HSE06 on r²SCAN geometries run on a-Ga₂O₃, Ga atom (neighbours O at 1.80, 1.82, 1.85 and 1.92 Å; nearest metal Ga at 2.93 Å; 2.25 Å from the defect) at an O vacancy with one H 2.1 Å away (charge 0; as H on metal; the missing O was bonded to 3 Ga; the metals nearest to the vacant site are Ga at 1.1 Å, Ga at 1.8 Å, Ga at 3.0 Å, Ga at 3.5 Å and Ga at 3.7 Å) (remark: not checked against measurements; a learned potential made the glass; this method's Ga and In couplings were 30 to 70% too small in two measured radicals; the isotropic part lacks core polarization; this form is never the stable one in HSE06) finished: ⁶⁹Ga isotropic hyperfine coupling constant = -24.1 MHz, ⁶⁹Ga hyperfine tensor principal component with the smallest absolute value = -21.0 MHz, principal value of A(⁶⁹Ga) with the second-largest magnitude = -25.5 MHz, principal ⁶⁹Ga HFCC (largest in magnitude) = -25.9 MHz
DFT-r2SCAN run on amorphous gallium zinc oxide with an atomic Ga:Zn ratio of 5:1, Ga atom (neighbours O at 1.85, 1.86 and 1.89 Å; H at 2.10 Å; nearest metal Ga at 2.70 Å; 1.72 Å from the defect) with the most spin in its sphere at an O vacancy holding one H (charge 0; as H on metal; the missing O was bonded to 3 Ga; nearest metals Ga at 1.6 Å, Ga at 1.7 Å, Ga at 2.3 Å, Ga at 3.3 Å and Ga at 3.4 Å) (remark: not checked against measurements; a learned potential made the glass; this method's Ga and In couplings were 30 to 70% too small in two measured radicals; the isotropic part lacks core polarization; this form is never the stable one in HSE06) finished: ⁶⁹Ga isotropic hyperfine coupling constant = 2550 MHz, ⁶⁹Ga hyperfine tensor principal component with the smallest absolute value = 2487 MHz, principal value of A(⁶⁹Ga) with the second-largest magnitude = 2488 MHz, principal ⁶⁹Ga HFCC (largest in magnitude) = 2675 MHz